Within r2SCAN, a manganese interstitial defect (Mn$_\text{i}$) in monoclinic ordered In$_{0.125}$Al$_{0.875}$N (Cm, no. 8) (ordered alloy) is found to have a nearest-neighbour Mn–N distance, charge state +4 of 1.80 Å, a nearest-neighbour Mn–N distance, charge state +2 of 1.94 Å and a nearest-neighbour Mn–N distance, charge state 0 of 1.89 Å.